Relaxed structures from a DFT study of a free-standing (110) film of 8 cation layers cut from polar orthorhombic (Pca21) HfO2; polar axis c, with 3 × (O replaced by 2 F) on each face per 36 Å² cell

They can include metastable forms, forms that only their symmetry keeps from distorting, and reference structures, such as a clean host or a free molecule. Many lattices were held, and may come from another functional. Learned potentials proposed many of the starting structures, and made any amorphous part.

A film (12 F, 16 Hf and 26 O atoms), relaxed in r2SCAN+rVV10:
54
Lattice="5.0381 0 0 0 7.2419 0 0 0 30.4" pbc="T T F"
F 1.763 3.386 7.018
F 1.212 6.898 7.087
F 4.598 4.254 8.51
F 2.521 1.381 8.623
F 4.156 6.563 8.689
Hf 1.319 3.262 8.841
Hf 1.08 7.153 8.945
F 2.048 5.262 9.003
O 0.157 1.686 9.278
O 2.88 3.215 10.181
Hf 3.802 5.145 10.371
Hf 3.742 1.438 10.689
O 2.45 7.101 10.68
O 0.448 4.085 10.79
O 5.018 6.8 10.89
O 0.037 1.769 12.203
O 3.063 4.769 12.233
Hf 1.282 0.038 12.505
O 2.536 1.886 12.451
Hf 1.314 3.614 12.56
O 0.611 5.496 13.184
O 3.101 7.011 13.602
Hf 3.824 1.721 14.098
Hf 3.831 5.232 14.226
O 0.044 3.372 14.268
O 0.554 0.6 14.398
O 2.561 3.571 14.446
O 3.1 1.242 15.902
O 0.018 5.456 15.929
Hf 1.276 3.839 16.073
O 2.557 5.701 16.061
Hf 1.332 0.111 16.202
O 0.555 2.027 16.6
O 2.939 3.567 17.222
Hf 3.925 1.88 17.78
O 0.006 7.134 17.78
Hf 3.749 5.442 17.859
O 2.537 0.266 18.121
O 0.181 3.95 18.13
O 2.335 5.253 19.395
F 2.603 2.499 19.468
Hf 1.149 7.227 19.614
O 0.019 1.761 19.691
O 4.851 5.725 19.853
Hf 0.929 3.825 20.033
O 2.611 0.196 20.984
O 4.267 3.758 21.228
Hf 3.686 1.847 21.518
Hf 3.554 5.677 21.51
F 5.013 0.155 21.67
F 1.733 2.582 21.662
F 1.619 5.018 21.746
F 3.848 1.836 23.382
F 3.846 5.709 23.366
